{"formula": "BaAl4O7", "sg": "C2/c", "case": "+1.2% uniaxial strain along [001]", "xc": "r2SCAN", "energy difference ΔE with respect to the unstrained lattice [meV atom⁻¹]": 0.942, "tension-positive uniaxial stress [GPa]": 2.024}
{"formula": "TaW5Mo4", "sg": "P4/mmm", "case": "under biaxial strain of +3% in the (001) plane, other dimensions fixed", "xc": "EAM (force field)", "energy difference ΔE with respect to the unstrained lattice [meV atom⁻¹]": 56.92, "half-trace of the in-plane stress tensor (compression negative) [GPa]": 17.86}